First-principles data

Q: What does r2SCAN give for a random substitutional alloy of BAs₀.₃₆₉P₀.₆₃₁ (space group F-43m)?
A: The mixing energy is 10.7 meV/atom, the interaction parameter is 0.092 eV per shared site, the density is 3.89 g/cm³ and the volume above Vegard's law is -0.1 %.

Q: What does r2SCAN give for a random substitutional alloy of Hf₀.₂₅Ti₀.₇₅B₂ (space group P6/mmm)?
A: The mixing energy is 20.3 meV/atom, the interaction parameter is 0.325 eV per shared site, the density is 6.36 g/cm³ and the volume above Vegard's law is 0.6 %.

Q: What does r2SCAN give for a random substitutional alloy of ZrN₀.₅C₀.₅ (space group Fm-3m)?
A: The mixing energy is -54.0 meV/atom, the interaction parameter is -0.432 eV per shared site, the density is 6.88 g/cm³ and the volume above Vegard's law is 0.1 %.

Task: estimate the r2SCAN result for a random substitutional alloy of TiSc₃Co₄Ge₇ (space group I4/mmm).
Answer: mixing energy 2.8 meV/atom, interaction parameter 0.056 eV per shared site, net spin moment 0.00 μB/atom, density 6.96 g/cm³ and volume above Vegard's law 0.0 %